Computed values

| Crystal | System | Theory | Remark | Result |
|---|---|---|---|---|
| hydroxylated (1̄11) face of monoclinic-phase ZrO₂ bearing 4.5 bridging OH groups per square nanometer | C atom (bonded to 3 H and C; one of 4 alike) of intact adsorbed SiH3(NiPr2), coverage 0.75 per nm² | r²SCAN ΔSCF on r²SCAN+rVV10 geometries | not checked against measurements; a bond of the surface opens | ΔBE(C 1s) vs. C bonded to 3 H and C in SiH₃(NiPr₂)(g) -1.30 eV; initial-state contribution to the C 1s core-level shift relative to C bonded to 3 H and C in gas-phase SiH₃(NiPr₂) -0.26 eV; ΔBE_final-state(C 1s) vs. C bonded to 3 H and C in SiH₃(NiPr₂)(g) -1.04 eV |
| Mo(110), with half a layer of O in threefold hollows (2×1) | C atom (bonded to H, N and 2 C; one of 2 alike) of intact adsorbed SiH3(NiPr2), coverage 0.89 per nm² | RPBE ΔSCF on r²SCAN+rVV10 geometries | not checked against measurements; at best metastable, as a reacted form is lower; the hole is probably overscreened in this small cell | core-level C 1s binding-energy shift (relative to C bonded to H, N and 2 C in gaseous SiH3(NiPr2), after adding the adsorbate-free surface's work function) -0.18 eV |
| hydroxylated α-Al₂O₃(0001) surface with 15.3 bridging OH groups per nm² | C atom (in C4H10Ga; bonded to 2 H, C and Ga; one of 2 alike) of the adsorbed product of the step O-H* + GaEt3 → O-GaEt2* + C2H6, coverage 0.73 per nm² | HSE06 ΔSCF on r²SCAN+rVV10 geometries | not checked against measurements; the product may have lower forms | C 1s core-level shift vs. C bonded to 2 H, C and Ga in gas-phase GaEt3 -1.33 eV |
| bare, unpassivated (001) surface of the monoclinic polymorph of HfO₂ | C atom (bonded to 2 H and C, and to Hf of the surface) of intact adsorbed C2H4, coverage 0.95 per nm² | r²SCAN ΔSCF on r²SCAN+rVV10 geometries | not checked against measurements; the surface is metastable, as it has a lower form; a bond of the surface opens | ΔBE(C 1s) vs. C bonded to 2 H and C in C₂H₄(g) -2.13 eV; initial-state contribution to the C 1s core-level shift relative to C bonded to 2 H and C in gas-phase C₂H₄ -0.28 eV; ΔBE_final-state(C 1s) vs. C bonded to 2 H and C in C₂H₄(g) -1.85 eV |
| bare GaN(10-10) | C atom (bonded to H and 2 C; C-C 1.39 Å) of intact adsorbed pyridine, coverage 1.01 per nm² | PBEsol ΔSCF on r²SCAN+rVV10 geometries | not checked against measurements; less sure, as electrons probably drifted into a level that the hole pulls down | core-level C 1s binding-energy shift (relative to C bonded to H and 2 C in gaseous pyridine, 1.39 and 1.39 Å from its heavy neighbours) 0.16 eV |
| Ru(0001), with a quarter layer of O in hcp hollows (2×2) | C atom (bonded to 2 H, N and C; C-N 1.47 Å, C-C 1.52 Å; one of 2 alike) of intact adsorbed SiH2(NEt2)2, coverage 0.57 per nm² | r²SCAN ΔSCF on r²SCAN+rVV10 geometries | not checked against measurements; partly dissociated, with a bond stretched by over 18%; at best metastable, as a reacted form is lower; a bond of the surface opens | core-level C 1s binding-energy shift (relative to C bonded to 2 H, N and C in gaseous SiH2(NEt2)2, after adding the adsorbate-free surface's work function) -0.49 eV; initial-state part of the C 1s shift (relative to C bonded to 2 H, N and C in gaseous SiH2(NEt2)2, after adding the adsorbate-free surface's work function) 1.23 eV; final-state (screening) part of the C 1s shift (relative to C bonded to 2 H, N and C in gaseous SiH2(NEt2)2, after adding the adsorbate-free surface's work function) -1.72 eV |
| (0001) surface of β-Si₃N₄ with 6.0 F/nm² and 6.0 NH/nm² | C atom (bonded to 3 H and C; 2.6 Å above the adsorbate-free surface's top heavy atom; one of 2 alike) of intact adsorbed AlEt3, coverage 0.67 per nm² | r²SCAN ΔSCF on r²SCAN+rVV10 geometries | not checked against measurements; at best metastable, as a reacted form is lower | ΔBE(C 1s) vs. C bonded to 3 H and C in AlEt3(g) -1.17 eV; initial-state contribution to the C 1s core-level shift relative to C bonded to 3 H and C in gaseous AlEt3 -0.33 eV; screening-induced part of the C 1s core-level shift relative to the C bonded to 3 H and C in free Al(C2H5)3 molecules -0.84 eV |